Calculations on a bilayer of GaSe-type GaInS2 (S-Ga-In-S from the bottom) on GaSe midway between AbbA BccB and AbbA CaaC stacking (sites lettered from the bottom, anions in capitals, strained to a common lattice) with HSE06-D3(BJ) on r2SCAN+rVV10 geometries (remark: not checked against measurements; sensitive to the layer spacing, which this method didn't relax) yield a relative stacking energy (AbbA BccB set to zero) of 22.39 meV per unit cell.

Calculations on a bilayer of GaSe-type In2SeTe (Te-In-In-Se from the bottom) on GaSe-type In2SeTe (Se-In-In-Te from the bottom) in AbbA AbbA stacking (sites lettered from the bottom, anions in capitals) with optB86b-vdW (remark: not checked against measurements; sensitive to the choice of valence shells) yield a relative stacking energy (AbbA BccB set to zero) of 100.25 meV per unit cell and a distance from the top atomic plane of the lower layer to the bottom atomic plane of the upper layer of 4.084 Å.

With r2SCAN+rVV10, we obtain for a parallel bilayer of GaSe-type AlS on GaS with its upper layer shifted 1/6 of the cell's long diagonal from AbbA AbbA stacking (sites lettered from the bottom, anions in capitals, strained to a common lattice, AbbA BccB is at 1/3) (remark: not checked against measurements) a relative stacking energy (AbbA BccB set to zero) of 36.54 meV per unit cell, a distance from the top atomic plane of the lower layer to the bottom atomic plane of the upper layer of 3.571 Å and an electrostatic potential offset between vacuum plateaus (top minus bottom) of 15.9 mV.